1. (101) tetragonal Ti₃Mo₂Al surface (P4/mmm, tetragonal), 12.1 Å film: SCAN+rVV10 (remark: doubtful: it includes the strain energy of another functional's geometry) specific surface energy 2.70 J/m²
2. (100) tetragonal MgY₂Ga₂ surface (P4/mbm, tetragonal), 3.7 Å film: hybrid DFT (HSE06) (remark: doubtful: it includes the strain energy of another functional's geometry) specific surface energy 1.37 J/m²
3. Ba2Ca3Ag2 (C2/m), (110) surface, 8.4 Å film: r²SCAN+SOC specific surface energy 0.51 J/m²
4. (112̄0) trigonal Li₂UN₂ surface (P3̄m1, trigonal), 3.4 Å film: PBEsol+D4 specific surface energy 1.38 J/m²
5. (110) triclinic CaSbO₄ surface (P1̄, triclinic), 11.4 Å film: MACE-MPA-0 (machine-learned potential) specific surface energy 0.71 J/m²
6. Hf2B3 (Cmcm), (100) surface, 6.9 Å film: DFT (r2SCAN) specific surface energy 3.63 J/m²
7. (010) orthorhombic Co₅NiGa₆ surface (Cmmm, orthorhombic), 12.0 Å film: HISS (remark: doubtful: it includes the strain energy of another functional's geometry) specific surface energy 0.78 J/m²
8. (101̄0) hexagonal VCu₂ surface (P6/mmm, hexagonal), 14.3 Å film: hybrid DFT (HSE06) (remark: doubtful: it includes the strain energy of another functional's geometry) specific surface energy 2.39 J/m²
9. (100) tetragonal Si₇C surface (I4̄2m, tetragonal), 5.2 Å film: MACE-MPA-0 (machine-learned potential) specific surface energy 1.20 J/m²
10. (100) tetragonal Ba₄Bi₂O surface (I4mm, tetragonal), 7.8 Å film: PBEsol+D3(BJ) (remark: doubtful: it includes the strain energy of another functional's geometry) specific surface energy 0.94 J/m²
11. MnFeSn4 (I422), (100) surface, 12.9 Å film: DFT (PBEsol) specific surface energy 1.18 J/m²
12. (101̄0) rhombohedral BaCu₄As₂ surface (R3̄m, rhombohedral), 4.8 Å film: DFT (r2SCAN) specific surface energy 0.96 J/m²